DFT results

Task: estimate the DFT-PBEsol result for ordered Ta0.6Nb0.4 (space group I4/mmm).
Answer: in-plane ρ0 × λ (⊥ c) 4.093 10⁻¹⁶ Ω m², product of resistivity and electron mean free path along the c direction 4.682 10⁻¹⁶ Ω m², Poisson's ratio (Voigt–Reuss–Hill average) 0.368, polycrystalline longitudinal elastic wave velocity vl 4.460 km s⁻¹, transverse sound velocity vt of the polycrystalline aggregate 2.039 km s⁻¹ and Debye characteristic temperature from elastic data 263.0 K

Q: What does DFT-r2SCAN give for SrLa (space group P-6m2)?
A: The in-plane ρ0 × λ (⊥ c) is 29.00 10⁻¹⁶ Ω m² and the product of resistivity and electron mean free path along the c direction is 12.55 10⁻¹⁶ Ω m².

Task: estimate the DFT-PBEsol result for Ag2Zr (space group I4/mmm).
Answer: in-plane ρ0 × λ (⊥ c) 24.22 10⁻¹⁶ Ω m² and product of resistivity and electron mean free path along the c direction 68.70 10⁻¹⁶ Ω m²

Q: What does GAM give for calcium diazenide (space group I4/mmm)?
A: The in-plane ρ0 × λ (⊥ c) is 14.52 10⁻¹⁶ Ω m² and the product of resistivity and electron mean free path along the c direction is 6.875 10⁻¹⁶ Ω m².

Task: estimate the DFT-r2SCAN result for Pt2Ti (space group I4/mmm) (fixed HfPt2 cell).
Answer: in-plane ρ0 × λ (⊥ c) 12.62 10⁻¹⁶ Ω m² and product of resistivity and electron mean free path along the c direction 17.95 10⁻¹⁶ Ω m²

Q: What does DFT-PBEsol give for CaGaN (space group P4/mmm)?
A: The in-plane ρ0 × λ (⊥ c) is 16.74 10⁻¹⁶ Ω m² and the product of resistivity and electron mean free path along the c direction is 12.07 10⁻¹⁶ Ω m².

Task: estimate the GAM result for Al2CuTi (space group I-4m2).
Answer: in-plane ρ0 × λ (⊥ c) 11.20 10⁻¹⁶ Ω m² and product of resistivity and electron mean free path along the c direction 8.208 10⁻¹⁶ Ω m²

Q: What does DFT-PBEsol give for AgCuAl2 (space group I-4m2) (on the lattice of AgCuZn2)?
A: The in-plane ρ0 × λ (⊥ c) is 7.741 10⁻¹⁶ Ω m² and the product of resistivity and electron mean free path along the c direction is 9.543 10⁻¹⁶ Ω m².

Task: estimate the DFT-PBEsol result for Au2RuTi (space group P4/mmm).
Answer: in-plane ρ0 × λ (⊥ c) 53.45 10⁻¹⁶ Ω m² and product of resistivity and electron mean free path along the c direction 30.99 10⁻¹⁶ Ω m²

Q: What does DFT-r2SCAN give for Ti2C (space group R-3m)?
A: The in-plane ρ0 × λ (⊥ c) is 10.23 10⁻¹⁶ Ω m², the product of resistivity and electron mean free path along the c direction is 19.48 10⁻¹⁶ Ω m² and the total-energy difference E − E_Fd-3m is 15.22 meV per atom.

Q: What does DFT-PBEsol give for B4HfMg (space group P6/mmm) ((1,1) superlattice)?
A: The in-plane ρ0 × λ (⊥ c) is 21.51 10⁻¹⁶ Ω m², the product of resistivity and electron mean free path along the c direction is 15.10 10⁻¹⁶ Ω m², the Poisson's ratio (Voigt–Reuss–Hill average) is 0.194, the polycrystalline longitudinal elastic wave velocity vl is 7.381 km s⁻¹, the transverse sound velocity vt of the polycrystalline aggregate is 4.549 km s⁻¹ and the Debye characteristic temperature from elastic data is 700.1 K.

Task: estimate the DFT-PBEsol result for LaCuGe (space group P-6m2).
Answer: in-plane ρ0 × λ (⊥ c) 23.70 10⁻¹⁶ Ω m² and product of resistivity and electron mean free path along the c direction 31.18 10⁻¹⁶ Ω m²

Task: estimate the DFT-r2SCAN result for CdCuSr2 (space group R3m).
Answer: in-plane ρ0 × λ (⊥ c) 16.02 10⁻¹⁶ Ω m² and product of resistivity and electron mean free path along the c direction 18.09 10⁻¹⁶ Ω m²

Task: estimate the DFT-PBEsol result for BTeTi2 (space group R-3m) (fixed Hf2BTe cell).
Answer: in-plane ρ0 × λ (⊥ c) 10.24 10⁻¹⁶ Ω m² and product of resistivity and electron mean free path along the c direction 53.67 10⁻¹⁶ Ω m²

Task: estimate the DFT-r2SCAN result for MgZr2Ge (space group P4/mmm).
Answer: in-plane ρ0 × λ (⊥ c) 10.20 10⁻¹⁶ Ω m² and product of resistivity and electron mean free path along the c direction 12.12 10⁻¹⁶ Ω m²

Task: estimate the DFT-r2SCAN result for IrNi (space group P4/mmm).
Answer: in-plane ρ0 × λ (⊥ c) 4.841 10⁻¹⁶ Ω m² and product of resistivity and electron mean free path along the c direction 5.252 10⁻¹⁶ Ω m²

Task: estimate the DFT-PBEsol result for Au2SbSn (space group R-3m).
Answer: in-plane ρ0 × λ (⊥ c) 7.856 10⁻¹⁶ Ω m² and product of resistivity and electron mean free path along the c direction 9.174 10⁻¹⁶ Ω m²

Q: What does DFT (LDA) give for rock salt titanium nitride (space group Fm-3m) (-1.2% biaxial strain parallel to (111))?
A: The in-plane ρ0 × λ (⊥ c) is 5.769 10⁻¹⁶ Ω m², the product of resistivity and electron mean free path along the c direction is 5.934 10⁻¹⁶ Ω m², the strain energy is 5.479 meV per atom and the average in-plane stress (tensile positive) is -7.717 GPa.

Task: estimate the GAM result for HfTi2Zn (space group P4/mmm).
Answer: in-plane ρ0 × λ (⊥ c) 9.009 10⁻¹⁶ Ω m² and product of resistivity and electron mean free path along the c direction 23.64 10⁻¹⁶ Ω m²

Q: What does DFT-PBEsol give for cubic rhenium trioxide (+1.5% [111] uniaxial strain, lateral dimensions fixed)?
A: The in-plane ρ0 × λ (⊥ c) is 13.26 10⁻¹⁶ Ω m², the product of resistivity and electron mean free path along the c direction is 12.90 10⁻¹⁶ Ω m², the strain energy is 3.248 meV per atom and the axial stress under uniaxial loading (tensile positive) is 5.183 GPa.

Q: What does DFT-PBEsol give for AlMgNi2 (space group P4/mmm) (fixed MgPt2Al cell)?
A: The in-plane ρ0 × λ (⊥ c) is 9.042 10⁻¹⁶ Ω m² and the product of resistivity and electron mean free path along the c direction is 11.04 10⁻¹⁶ Ω m².

Q: What does DFT-r2SCAN give for PtIr2 (space group P-3m1)?
A: The in-plane ρ0 × λ (⊥ c) is 4.350 10⁻¹⁶ Ω m² and the product of resistivity and electron mean free path along the c direction is 5.142 10⁻¹⁶ Ω m².

Task: estimate the DFT-PBEsol result for LaN3Zr2 (space group I4/mmm).
Answer: in-plane ρ0 × λ (⊥ c) 12.91 10⁻¹⁶ Ω m², product of resistivity and electron mean free path along the c direction 12.16 10⁻¹⁶ Ω m², Poisson's ratio (Voigt–Reuss–Hill average) 0.251, polycrystalline longitudinal elastic wave velocity vl 6.959 km s⁻¹, transverse sound velocity vt of the polycrystalline aggregate 4.012 km s⁻¹ and Debye characteristic temperature from elastic data 553.0 K

Q: What does DFT-PBEsol give for Zr2AgAl3 (space group R-3m)?
A: The in-plane ρ0 × λ (⊥ c) is 20.86 10⁻¹⁶ Ω m², the product of resistivity and electron mean free path along the c direction is 19.83 10⁻¹⁶ Ω m², the Poisson's ratio (Voigt–Reuss–Hill average) is 0.231, the polycrystalline longitudinal elastic wave velocity vl is 6.292 km s⁻¹, the transverse sound velocity vt of the polycrystalline aggregate is 3.724 km s⁻¹ and the Debye characteristic temperature from elastic data is 472.9 K.